Simulation summary

DD-PBE0 on HSE06 geometries run on wurtzite GaN (space group P6_3mc), O substitutional on N paired with a vacancy on the N sublattice, charge +1, spin 1/2, about Cs symmetry, nucleus: Ga with 3 N at 1.94 to 1.98 Å, 2.91 Å from the atom with the most spin (remark: the isotropic part lacks core polarization) finished: gallium-69 contact hyperfine constant = 52.2 MHz, b(⁶⁹Ga) (axial hf term, A∥ = a + 2b) = 13.1 MHz
DFT-PBEsol run on β-Si3N4(0001) with NH2 and NH coverages of 6.0 and 6.0 nm⁻², band of the skeletal bend at C bonded to three C and Ru (the higher in wavenumber of 2 such; one mode per cell) at the reacting site after the step N-H* + Ru(EtCp)(dmpd) → N-Ru(EtCp)* + Hdmpd (dmpd = 2,4-dimethylpentadienyl), simulation cell of 1.5 nm² (remark: not checked against measurements; the product may have lower forms) finished: infrared intensity per cell for polarization perpendicular to the surface = 2.5 km/mol
RPBE on r2SCAN geometries run on NiSi2 (nickel silicide) (space group Fm-3m), vacancy-mediated Mo diffusion, occupying the Ni lattice site, associated with a missing Ni atom (remark: the same calculation in r2SCAN missed its lab check; an upper bound) finished: activation energy of diffusion at a fixed vacancy concentration = 2.44 eV
transition-state theory with Eckart tunneling on r2SCAN-D4//ωB97X-D3(BJ) run on gas-phase protolysis Ni(CH2CHCH2)Cp + H2O2 → Ni(OOH)Cp + CH3CHCH2 (remark: the same calculation in ωB97M-V missed its lab check on rates; needs a change of spin, so may be far slower; another path, which needs no crossing of spins, may set the rate) finished: decadic logarithm of the infinite-pressure rate coefficient in cm³ s⁻¹ molecule⁻¹ for the triplet route at 100 °C = -22.6, decadic logarithm of the infinite-pressure rate coefficient in cm³ s⁻¹ molecule⁻¹ for the triplet route at 200 °C = -20.6, decadic logarithm of the infinite-pressure rate coefficient in cm³ s⁻¹ molecule⁻¹ for the triplet route at 300 °C = -19.2, decadic logarithm of the infinite-pressure rate coefficient in cm³ s⁻¹ molecule⁻¹ for the triplet route at 400 °C = -18.3
ωB97M-V/SMD//B3LYP-D4 run on first intermediate in the aqueous cleavage of the Si-N bond of SiF2-NH in the ring SiF2NH(SiH2NH)3 (a cluster model of silicon nitride) by OH⁻, 3 further explicit waters, etchant at 1 mol/L, associative path; at this point: adduct finished: Wiberg bond order between the central Si and the leaving N = 0.77, IAO partial charge of the central Si = 1.86 e, IAO charge on the leaving N = -1.20 e, Wiberg bond order of the new Si–O bond = 0.42
binary-encounter-Bethe (BEB) theory on G0W0 levels//ωB97X-D3(BJ) run on gaseous BeBr2, name: beryllium dibromide (remark: not checked against measurements) finished: k_ion (Maxwellian electrons, kBT = 2 eV) = 2.5e-16 m³/s, k_ion (Maxwellian electrons, kBT = 3 eV) = 2.3e-15 m³/s, k_ion (Maxwellian electrons, kBT = 5 eV) = 1.6e-14 m³/s, k_ion (Maxwellian electrons, kBT = 10 eV) = 7.9e-14 m³/s
DFT-HSE06 run on V_O + Se near the interface of a-Al2O3 on a-InGaZnO4, 0.2 Å deep in a-InGaZnO4, measured from interface 1 (remark: one site in one model; not checked against measurements) finished: detachment energy of selenium as a free atom, with the charge state staying at 0 = 2.09 eV
DFT-r2SCAN run on zircon-type ZrSiO4, P substitutional on Si paired with a vacancy on the Zr sublattice, energetically preferred configuration in each charge state (remark: not checked against measurements) finished: relaxation volume of the defect with charge -1, electron chemical potential at the VBM = 2.9 Å³, relaxation volume of the defect with charge -1, electron chemical potential at the CBM = -1.6 Å³, rate of change of the formation energy with equibiaxial tensile strain in (001), charge -1, Fermi level at the top of the valence band = -29 meV/%, strain derivative of the defect formation energy for uniaxial stress along [100] (tensile strain positive), charge state -1, EF at the VBM, minimum over defect orientations = -94 meV/%, max ∂E_form/∂ε for [100] uniaxial stress, tension positive, maximum taken over orientations, charge state q = -1, εF = VBM = 66 meV/%
LAK on r2SCAN geometries run on 4H-SiC (P63mc) doped with titanium to 3.0×10²¹ cm⁻³ (6.25% of the silicon sites), dopants: neutral and periodic, site: quasi-cubic, neighbors: 4 C, lattice: undoped r2SCAN, site symmetry: 3m, SOC: off (remark: not checked against measurements; another form is close in energy, and other methods may prefer it) finished: mean energy of the Ti d level in the conduction band relative to the VBM = 3.74 eV, bottom of the Ti d level in the conduction band, measured from the valence band maximum = 2.95 eV, Ti d-level top in the CB (relative to VBM) = 5.79 eV, Ti d-level filling in the conduction band = 0.0 %, Ti contribution to the Ti d-derived level in the conduction band = 65 %
r2SCAN+rVV10 run on H-terminated Si(111) (one H per surface Si atom), etch step (*Si)3SiBr + H2O(g) → (*Si)2SiBr(OH) + *SiH (H2O breaking the Si-Si back bond), in-plane cell area of 1.15 nm² finished: length of the newly formed Si–O bond in the product = 1.67 Å, length of the newly formed Si–H bond in the product = 1.51 Å
optB88-vdW//rev-vdW-DF2 run on the reaction Co(acac)2* → Co(CH3C(O)CHC(CH2)O)(acac)* + H* on Al/Co-terminated CoAl(110), acac: acetylacetonate (remark: this method puts whole depositions too far uphill; the program warned about an electronic state) finished: surface reaction energy ΔE, each adsorbate in its own cell = -0.28 eV
DFT-PBEsol run on OsSi (space group Pm-3m), antisite disorder, long-range order parameter 0.75, where 1 is ordered and 0 random, begun with parallel moments (remark: the lattice partly rebuilt itself on relaxing; relaxed without spin) finished: density = 13.7 g cm⁻³, volumetric strain with respect to the ideal crystal with an equal number of sites (error bar of at least 0.5 percentage points) = 4.1 %
r2SCAN molecular dynamics run on (100) surface of TiN, initially bare, where 2.8 N per nm² are each replaced by 3 Cl, recoil ejection of Cl from the surface, Cl sitting 1.02 Å below the top atom, 3-fold coordinated to substrate Ti, kicked straight out along the normal, lateral cell area 0.71 nm², 0 K (remark: not checked against measurements; the fragment may still share charge with the slab where its flight was stopped) finished: minimum recoil kinetic energy needed to escape the surface = 5.09 eV, ratio of the recoil energy threshold to the removal energy with atoms held fixed = 1.05
DFT-r2SCAN run on Pd segregated at the Σ9 (114)[1-10] symmetric tilt grain boundary in fcc Cu, Cu substitutional site, 3.6 Å off the boundary plane, 1 solute/1.08 nm² (remark: this method missed its lab check) finished: solute segregation energy, referenced to a substitutional site in bulk Cu (negative values favour segregation) = -0.09 eV
DFT-HSE06 run on rutile GeO2 (space group P42/mnm), F on O's site next to a vacancy of O, charge 0, spin 1/2, about C2v symmetry finished: N↑ − N↓ summed over all F atoms = 0.03 electrons, N↑ − N↓ summed over all Ge atoms = 0.58 electrons, N↑ − N↓ summed over all O atoms = 0.39 electrons
transition-state theory on rev-vdW-DF2//r2SCAN+rVV10 run on clean InAs(111)B-2×2, reaction AsH3(g) → AsH2* + H* (dissociative adsorption) at two atoms of one trimer (bare As and bare As), 1.92 nm² cell (remark: r2SCAN+rVV10 missed its lab check on barriers) finished: log10 of the reaction rate per free site in s⁻¹ from the gas at 1 Torr and 400 °C = -8.1, log10 of the reaction rate per free site in s⁻¹ from the gas at 1 Torr and 550 °C = -5.9, log10 of the reaction rate per free site in s⁻¹ from the gas at 1 Torr and 700 °C = -4.4, log10(k/s⁻¹) from the adsorbed state at 400 °C = 0.2
harmonic transition-state theory on RPBE//rev-vdW-DF2 run on reaction cyclo[C(CH3)(Si)CHCHCHCH]* → (MeCp)* + Si* on Si-terminated HfSi(210) (axes b < c < a) (remark: the barrier may be too low, as DFT didn't follow the whole path) finished: log10 k_fwd (s⁻¹) at 200 °C = 11.5, log10 k_fwd (s⁻¹) at 300 °C = 11.8, log10 k_fwd (s⁻¹) at 400 °C = 12.0, log10 of the reverse rate constant in s⁻¹ at 300 °C, per site at unit coverages = 4.5
LC-ωPBE-D3(BJ)/SMD//B3LYP-D4 with no outer waters run on aqueous conversion of [As(H2PO4)2(OH)4]⁻ (octahedral, singlet, ligand bound by 2 phosphoryl O, protonated at phosphoryl O ×4) to [As(HPO4)(H2PO4)(OH)3]⁻ (trigonal bipyramidal, singlet, ligand bound by 2 phosphoryl O, protonated at phosphoryl O ×3), balanced by liquid water; ligand, in any protonation state: phosphate (remark: not checked against measurements) finished: standard Gibbs energy change at 25 °C = 13.7 kJ mol⁻¹
harmonic transition-state theory on r2SCAN+rVV10//rev-vdW-DF2 run on reaction AlCpI2* → AlCpI* + I* on Al/Ir-terminated IrAl(110) (remark: the same calculation in rev-vdW-DF2 missed its lab check on barriers; an adsorbate's ring lies on the surface, and has nearly left its metal; no saddle was found on the path) finished: log10 k_fwd (s⁻¹) at 200 °C = 10.1, log10 k_fwd (s⁻¹) at 300 °C = 10.8, log10 k_fwd (s⁻¹) at 400 °C = 11.2, log10 of the reverse rate constant in s⁻¹ at 300 °C, per site at unit coverages = 6.0
r2SCAN+rVV10 run on (110) RuAl with 1.0 F nm⁻² on its terrace, etch step *RuF + *F → RuF2(g) (the Ru is an adatom, and takes F from the terrace), cell area 1.00 nm² (remark: not checked against measurements; r2SCAN+rVV10's magnetism here may be an artefact; the product is barely a minimum) finished: reaction energy excluding product desorption = 1.02 eV
LAK on r2SCAN geometries run on amorphous oxide of In and Ga in the atomic ratio 1:5, O atom (bonded to 3 Ga; 2.58 Å from the defect) at an O vacancy holding one H (charge +1; as H on metal; the missing O was bonded to 4 Ga; nearest metals Ga at 1.9 Å, Ga at 2.1 Å, Ga at 2.5 Å, Ga at 2.7 Å and Ga at 3.0 Å) (remark: such values missed their lab check; a learned potential made the glass; the structure isn't a minimum in HSE06; includes a lasting rearrangement of the glass) finished: ¹⁷O QCC (C_Q) = 5.69 MHz
RPBE//rev-vdW-DF2 run on reaction Ta(Cp)* → Ta* + (Cp)* on Si-terminated TaSi2(10-12) precovered with 15.7 Si per nm², A = 1.53 nm² (remark: the surface itself rearranges; the layer rearranges into a lower form than its reference; an adsorbed state may be short-lived; the layer has a lower arrangement that the search missed; the layer is metastable; DFT didn't follow the whole path) finished: reverse barrier referenced to the products adsorbed separately = 1.97 eV
DFT-r2SCAN run on amorphous In-Zn oxide (In:Zn = 2:1), O atom (bonded to 1 In and 3 Zn; 3.73 Å from the defect) at two interstitial H from a split H2 (charge 0; as one H on metal and a hydroxyl; the metals nearest to either H are Zn at 1.7 Å, In at 2.1 Å, In at 2.6 Å, In at 2.8 Å and In at 2.9 Å) (remark: such values missed their lab check; a learned potential made the glass) finished: ¹⁷O QCC (C_Q) = -1.19 MHz, quadrupolar asymmetry = 0.57
RPBE on r2SCAN geometries run on MoC (space group P-6m2), Be on C's site, rich limits set by the pure elements or spontaneous vacancies, ignoring other compounds (remark: not checked against measurements) finished: Be impurity formation energy in the Mo-rich limit, referenced to bulk Be = 2.56 eV, Be impurity formation energy in the C-rich limit, referenced to bulk Be = 2.93 eV